First-principles data

Task: estimate the DFT-PBEsol result for Sr2Mg2HfScPt4 (C222).
Answer: bulk elastic modulus 87 GPa

Task: estimate the DFT-PBEsol result for trigonal Zn2Mg2S3Te (P3m1).
Answer: bulk elastic modulus 57 GPa

Q: What does rVV10 give for monoclinic IBr3Cl4 (Pm)?
A: The bulk elastic modulus is 13 GPa.

Task: estimate the DFT (LDA) result for trigonal SrMg2S3 (P-3m1).
Answer: bulk elastic modulus 73 GPa